| compound | space group | system | method | density of states within about 0.4 eV of the Fermi level [states/eV per atom] |
|---|---|---|---|---|
| Sc10Ga3Sb3 | P-62m | neutral Sc vacancy (next to 3 Ga, 3 Sb and 8 Sc), 32-atom cell | PBEsol | 0.827 |